Simulation summary

Calculations on a neutral vacant selenium site (next to 1 Sn and 2 Ta) in monoclinic TaSn3S4Se4 (space group P2/m, no. 10) (cell size N_atoms = 24) with HSE06+D3(BJ) yield a D(E) averaged from about 0.4 eV below to about 0.4 eV above E_F of 0.140 states/eV per atom.
Calculations on aluminum on the gallium site (4-fold site) in orthorhombic SrFeGa4 (space group Pmma, no. 51) (1/16 substitution) with HSE03 (remark: doubtful: a label or description may not fit the structure that was computed) yield a total spin magnetic moment of the cell of 7.834 Bohr magnetons.